crystal  case  method  remark  result
polar orthorhombic (Pca21) Hf0.5Zr0.5O2  clamped to the polar phase's (001) plane at -2% biaxial strain, in its own lowest orientation, one quasi-random Hf16Zr16O64 cell  r2SCAN+rVV10  -  mean Bader charge of Hf 2.73 e; mean Bader charge of Zr 2.69 e; mean Bader charge of O -1.35 e
P21/c HfO$_2$  +1% biaxial strain relative to the polar phase's (101) plane, lowest-energy orientation for this phase  r2SCAN+rVV10  the monoclinic phase is strongly distorted  mean Bader charge of Hf 2.74 e; mean Bader charge of O -1.37 e